Simulation summary

formula & symmetry & functional & modulus of the bismuth nuclear quadrupole coupling e²Qq/h [MHz] & highest pure quadrupole resonance frequency of bismuth [MHz] \\
\hline
BiMg14Zn & Amm2 & r2SCAN & 62.9 & 9.94 \\